[HSE06] NbAl₃ (space group Pm3̄m) (remark: doubtful: the k-mesh, or the interpolation on it, may be too coarse): density of states within about 0.2 eV of the Fermi energy = 0.465 states/eV per atom, Fermi-surface average of v_F = 5.597 10⁵ m/s
[r2SCAN] Ag₅BrI₄ (space group I4/mmm) (remark: doubtful: two programs disagree under PBEsol): optical anisotropy Δn (n_e − n_o) = 0.003
[PBEsol] AuMgCu₂ (space group P4/mmm), on the lattice of AuAgCu2: density of states within about 0.2 eV of the Fermi energy = 0.322 states/eV per atom, Fermi-surface average of v_F = 9.263 10⁵ m/s, Drude plasma energy ħω_p averaged over directions = 8.033 eV, in-plane Drude plasma frequency = 8.188 eV, ω_p ∥ c = 7.714 eV, (ρλ)_avg over directions = 8.082 10⁻¹⁶ Ω m²
[PBEsol] TiGeO₄ (space group Pmc2₁) (remark: without LO-TO splitting): highest phonon wavenumber at q = 0 (without LO–TO splitting) = 903 cm-1
[PBEsol] Rh₃Zn (space group Pmmm): density of states within about 0.2 eV of the Fermi energy = 1.091 states/eV per atom, Fermi-surface average of v_F = 2.908 10⁵ m/s, Drude plasma energy ħω_p averaged over directions = 5.200 eV, (ρλ)_avg over directions = 7.309 10⁻¹⁶ Ω m²
[PBEsol] BaAl2S2Se2 (space group Cccm) (remark: without LO-TO splitting): highest phonon wavenumber at q = 0 (without LO–TO splitting) = 472 cm-1
[r2SCAN+D3(BJ)-ATM] ScAl4P3Se3 (space group Pmm2) (remark: doubtful): low-frequency dielectric constant = 9.4
[PBEsol+DMFT] WCo₂Al₃ (space group P4/mmm): calculated bandgap energy = 0.00 eV
[r2SCAN] Cs₂MoF₅ (space group P4/mmm), -1.5% biaxial strain in the (001) plane (remark: not the ground state; without LO-TO splitting): highest phonon wavenumber at q = 0 (without LO–TO splitting) = 507 cm-1
[HSE06] antiferroelectric KCN: calculated bandgap energy = 6.96 eV
[WC] Ga3PSb2 (space group I-4m2) (remark: doubtful: the gap is so narrow that the bands may be crossed or inverted): calculated minimum direct band gap = 0.102 eV
[PBEsol] PdIn₂ (space group I4/mcm): density of states within about 0.4 eV of the Fermi energy = 0.391 states/eV per atom, Drude plasma energy ħω_p averaged over directions = 6.488 eV, in-plane Drude plasma frequency = 6.885 eV, ω_p ∥ c = 5.611 eV, (ρλ)_avg over directions = 11.28 10⁻¹⁶ Ω m², product of resistivity and electron mean free path in the ab plane = 10.44 10⁻¹⁶ Ω m²
[LDA] TiAlB₄ (space group P6/mmm), 2 + 2 superlattice: density of states within about 0.4 eV of the Fermi energy = 0.198 states/eV per atom
[HSE06] BaMgZn (space group P4/nmm), on the lattice of BaMgAu: calculated bandgap energy = 0.00 eV
[MACE-MPA-0 (machine-learned potential)] TiNbP₂ (space group R3m): volume = 15.4 A^3/atom
[PET-OMAD-S (machine-learned potential)] pseudocubic Si3P4 (space group P-43m): volume = 18.2 A^3/atom
[HSE06] Au₂AgZn₄ (space group R3̄m): density of states within about 0.2 eV of the Fermi energy = 0.236 states/eV per atom
[HSE06] NiPbO3 (space group R3c) (remark: doubtful: the cells may be in different spin or electronic states, so their differences needn't come from the stated change): volume = 10.9 A^3/atom
[PBEsol] ZrTaNb₂N₄ (space group Pmm2): volume = 10.7 A^3/atom
[r2SCAN+SOC] TaMo5 (space group Cmmm), +2% biaxial strain in the (001) plane: volume = 16.3 A^3/atom
[PBEsol+SOC] ScInN₂ (space group R3m): orientationally averaged effective hole mass (harmonic average) = 0.922 m0
[LDA] Pb2AlTaO6 (space group Fm-3m), -1% biaxial strain in the (001) plane: E(ε) − E(0) = 2.704 meV per atom, ⟨σ_∥⟩ (tension positive) = -3.618 GPa
[PBEsol] W₂Ru₃Al₃ (space group P6̄m2): G_Hill = 72.44 GPa, Young's modulus (Voigt–Reuss–Hill average) = 196.9 GPa, single-crystal elastic constant C11 = 335.8 GPa, single-crystal elastic constant C12 = 164.9 GPa, single-crystal elastic constant C13 = 170.0 GPa, single-crystal elastic constant C33 = 423.6 GPa
[HSE06] NiCoO2 (space group R-3m), +3.6% biaxial strain in the (0001) plane, other dimensions held: calculated bandgap energy = 0.00 eV
[LDA] LaY₂HfO (space group P4/mmm): density of states within about 0.2 eV of the Fermi energy = 0.921 states/eV per atom
[r2SCAN] Ti₂Zn₃Ga (space group Pmm2): E_f = -0.32 eV/atom
[HSE06] Mg₂AgInTe₄ (space group I4̄2m): calculated minimum direct band gap = 2.024 eV, orientationally averaged effective hole mass (harmonic average) = 0.325 m0
[WC] Mg₃Pd₃In (space group R3̄m): density of states within about 0.2 eV of the Fermi energy = 0.372 states/eV per atom
[LDA] TiNbTa4C6 (space group C2/m): density of states within about 0.4 eV of the Fermi energy = 0.322 states/eV per atom
[r2SCAN] TiRu₂IrAl₂ (space group Cmmm) (remark: without LO-TO splitting): highest phonon wavenumber at q = 0 (without LO–TO splitting) = 363 cm-1
[MACE-MPA-0 (machine-learned potential)] Ba₂NaO₃ (space group Immm): min. optical phonon freq. at Γ (imag. as negative) = 63.44 cm-1
[optPBE-vdW] PtNO₂F₆ (space group Cmmm), at 4.5 GPa: net magnetization = 0.10 μB per atom